Calculated properties

formula; space group; case; functional; remark; result
K2NdSmS4; P2/m; -; HSE06 hybrid DFT; 4f levels left out; theoretical least direct gap 3.12 eV
Ti₅Mn₄Ru; P4/mmm; -; r2SCAN meta-GGA; -; mean interband ε2 from 800 to 2500 nm 32
LaCuZn₄; P6̄m2; -; r2SCAN meta-GGA; -; "elastic constant (C11) 131 GPa; elastic constant (C12) 67.3 GPa; elastic constant (C13) 55.3 GPa; elastic constant (C33) 166 GPa; elastic constant (C44) 51.4 GPa"
InAl₂CrSe₆; C2/c; -; r2SCAN meta-GGA; -; mean electron effective mass 7.00 electron masses
V₃C₂; P2₁/m; -; r2SCAN meta-GGA; -; "colour CIELAB (L*) 79; colour CIELAB (a*) -1; colour CIELAB (b*) 7; colour CIELAB (C*) 7"
Ba2PbZrO6; Fm-3m; -; r2SCAN meta-GGA; -; "field gradient Vzz (Ba) 0.00 ×10²¹ V/m²; field gradient Vzz (Pb) 0.00 ×10²¹ V/m²; field gradient Vzz (Zr) 0.00 ×10²¹ V/m²; field gradient Vzz (O) 5.97 ×10²¹ V/m²; field gradient's asymmetry (O) 0.00; quadrupole coupling size (O) 3.69 MHz"
Sr12Ga6Sn; Im-3; -; r2SCAN meta-GGA; -; volume 36.6 Å³ per atom
Rb₂KMoO₄; C2; -; r²SCAN+U shifted to the HSE06 gap; -; "refractive index at long wavelengths 1.79; electronic permittivity 3.21; refractive index at 589 nm 1.86; birefringence at long wavelengths 0.069; birefringence at 589 nm 0.078; onset of direct absorption at 1 per μm 2.59 eV"
ZnIn₄; I4/mmm; -; r2SCAN meta-GGA; -; "shear modulus 4.2 GPa; Young's modulus 12.3 GPa; Poisson ratio 0.45; density 7.29 g/cm³; hydrostatic bulk modulus 44.6 GPa; universal anisotropy index 1.3"
RbTlRhCl₆; P312; -; HSE06 hybrid DFT; -; theoretical band gap 0.84 eV
RbCu2HfCl8; P-1; -; r²SCAN+rVV10; -; "hole mass (at 7° from c) 15 m_e; hole mass (at 8° from the normal to the bc plane) 26 m_e"
RbNiInCl6; P312; -; r²SCAN+U+rVV10; -; "electron mass (in the ab plane) 29 m_e; electron mass (along c) 26 m_e"
BiMgO₃; R3̄; -; r2SCAN meta-GGA; -; "electrons per atom (filled shells, Bi 6s) 1.4; band centre from the valence band top (filled shells, Bi 6s) -8.81 eV; electrons per atom (filled shells, Bi 6p) 1.2; band centre from the valence band top (filled shells, Bi 6p) -4.42 eV; electrons per atom (filled shells, O 2p) 5.1; band centre from the valence band top (filled shells, O 2p) -2.80 eV"
Ag₄Au₄Te; I4/mmm; -; r2SCAN meta-GGA; -; "field gradient Vzz (Ag) 1.68 ×10²¹ V/m²; field gradient's asymmetry (Ag) 0.25; field gradient Vzz (Te) -33.3 ×10²¹ V/m²; field gradient's asymmetry (Te) 0.00"
BaAgScS3; Cmcm; -; r2SCAN meta-GGA; -; volume 22.9 Å³ per atom
NaSc(SeO3)2; Pnma; -; r2SCAN meta-GGA; -; mean electron effective mass 4.90 electron masses
MgCdS₂; P1; -; r2SCAN meta-GGA; -; "mean Bader basin volume (Mg) 6.4 Å³; mean Bader basin volume (Cd) 19.9 Å³; mean Bader basin volume (S) 33.5 Å³"
CsRbSr₂As₂; P4mm; -; r²SCAN+rVV10; -; mean electron effective mass 0.26 electron masses
La₂ScMg₆; P6/mmm; -; r2SCAN meta-GGA; -; "states at the Fermi level per eV per atom of its element (La 5d) 1.43; states at the Fermi level per eV per atom of its element (La 4f) 0.15; states at the Fermi level per eV per atom of its element (Sc 3d) 1.92"
Na₃CaEu₂BiSb₂; Amm2; Eu-151 Mossbauer data; r²SCAN+rVV10; -; "isomer shift against EuF3 (Eu) -11.6 mm/s; quadrupole coupling (Eu) 13.67 mm/s; field gradient Vzz (Eu) 10.9 ×10²¹ V/m²; field gradient's asymmetry (Eu) 0.07"
Mn₃PSe₈; R3̄m; -; r²SCAN+rVV10; -; "mean Bader basin volume (Mn) 10.0 Å³; mean Bader basin volume (P) 13.1 Å³; mean Bader basin volume (Se) 26.8 Å³"
W₃Rh₂Ir₃; Immm; -; r2SCAN meta-GGA; -; "mean Bader basin volume (W) 13.0 Å³; mean Bader basin volume (Rh) 14.3 Å³; mean Bader basin volume (Ir) 16.4 Å³"
NiPdCuAu; I4̄m2; -; r2SCAN meta-GGA; -; "sizes of spin moments (with spin-orbit coupling, Ni) 0.88 μB; net spin moment (with spin-orbit coupling) 0.96 μB per formula unit"
C₁₄H₁₆ClNO₂; P2₁; -; r²SCAN+rVV10; -; "hole mass (along b) 6.7 m_e; hole mass (at 2° from a) 10 m_e"
FrBiPo₂; R3̄m; -; r²SCAN+rVV10; -; formation energy -0.55 eV per atom
BaRh; R-3m; -; r²SCAN+rVV10; -; "absorption of a small sphere in water (400 to 700 nm) 16 μm²/μm³; absorption of a small sphere in water (700 to 1350 nm) 6.9 μm²/μm³"
NaCe₂Ag₃S₆; C2/m; -; r2SCAN meta-GGA; -; distance to the next valence band 0.01 eV
MgMnBr₄; P2/m; -; r²SCAN+U+rVV10; -; "quadrupole coupling size (Mn) 2.94 MHz; highest NQR line (Mn) 0.857 MHz"
GaSBr; Pca21; -; r²SCAN+rVV10; -; "electron mass within layers 0.42 m_e; electron density of states mass 0.44 m_e; effective density of conduction states at 300 K 7.2e+18 per cm³; distance to the next conduction band 0.41 eV; hole mass 2.4 m_e; hole mass within layers 1.8 m_e"
Sr3La4Se8; C2/m; -; r²SCAN+rVV10; -; volume 30.8 Å³ per atom
Mg3Pt3In; R-3m; -; r2SCAN meta-GGA; -; "reflectance (450 nm) 52 %; reflectance (550 nm) 62 %; reflectance (633 nm) 64 %; reflectance (650 nm) 65 %"
CuP₃O₉; P2₁2₁2₁; -; r2SCAN meta-GGA; -; "nearest neighbours (P–O) 1.49 Å; nearest neighbours (Cu–O) 1.92 Å"